Calculations on an O atom (bonded to 2 In, 1 Ga and 1 Zn at 2.05 to 2.19 Å) in amorphous InGaZnO$_4$ (defect-free, quenched sample 3) with r2SCAN with semicore states (remark: such values missed their lab check; a learned potential made the glass) yield a NQCC C_Q for ¹⁷O of -1.43 MHz.
Calculations on the bond scission CH$_3$CH$_2$OH(a) → CH$_3$CHOH(a) + H(a) on Ru(0001) with an ethylbenzene adlayer of 1.3 molecules/nm² (1.59 nm² cell, PhEt: ethylbenzene) with RPBE//rev-vdW-DF2 (remark: the clean surface's cell may differ in width) yield a transition-state destabilization relative to the clean surface, both energies referenced to the gas (positive = less stable) of 0.62 eV.
With RPBE//rev-vdW-DF2, we obtain for the reaction SiCl3OC(CH3)(CHC(CH3)(O))* → acac* + SiCl3* on Si-terminated MnP-type RhSi(011) (axes b < a < c) (acac: acetylacetonate) a transition-state level on the energy profile, with the gas-phase reactant as zero of 1.45 eV.
With r2SCAN with spin–orbit coupling + Boltzmann transport with a constant relaxation time, we obtain for In2 La1 Rh1 [#63] (r2SCAN structure, axes a < c < b) (remark: the same calculation in r2SCAN missed its lab check on Hall coefficients for a constant mean free path) an ordinary low-field Hall coefficient R$_H$ for B ∥ a at 295 K (negative for electrons) of -1.56 ×10⁻¹⁰ m³/C, a weak-field ordinary Hall coefficient at 295 K with the magnetic field along the b axis of 7.74 ×10⁻¹⁰ m³/C, a R$_H$ (ordinary, B → 0, B ∥ c, T = 295 K, negative if electron-like) of 1.45 ×10⁻¹⁰ m³/C and a directional mean of the ordinary Hall coefficient for ω$_{cτ}$ ≪ 1 at 295 K (R$_H$ < 0 for electrons) of 2.54 ×10⁻¹⁰ m³/C.